PBEsol run on Na2Mn3VO8 in R-3m, pressurized to 4 GPa finished: lattice constant a = 5.881 Å, lattice constant c = 14.57 Å, density = 4.450 g/cm³, mean distance to the nearest neighbour = 1.955 Å, shortest distance from V to its first shell of neighbours = 1.957 Å, longest distance from V to its first shell of neighbours = 1.957 Å
PBEsol run on Li2W3O9 in P-3m1 finished: density = 6.884 g/cm³, mean distance to the nearest neighbour = 1.956 Å, lattice constant a = 5.412 Å, lattice constant c = 6.747 Å, mean distance from the Li site to its 12 nearest neighbours = 2.700 Å
PBE run on In2PN in R3m, pressurized to 1 GPa finished: density of states within about 0.2 eV of the Fermi level = 0.122 states/eV per atom
optB88-vdW run on Ge9SnSi2 in Cm, uniaxially strained by +1.5% along [010] finished: theoretical band gap = 0.00 eV
PBE run on Cd2PI, sheet, on the lattice of Cd2AsI (remark: doubtful) finished: ionization potential = 4.51 eV
r2SCAN run on SnSb2Te4, 2D sheet finished: ionization potential = 4.99 eV
PET-OMat-S (machine-learned potential) run on L12 Pt3Sn finished: longitudinal speed of sound in a polycrystal = 3.915 km/s, transverse speed of sound in a polycrystal = 1.774 km/s, elastic Debye temperature = 232.8 K
PET-OMat-S (machine-learned potential) run on ordered Al0.75In0.25N in Pm-3m, uniaxially strained by -3% along [110] finished: lowest optical phonon at the zone centre (negative if imaginary) = -69.94 cm⁻¹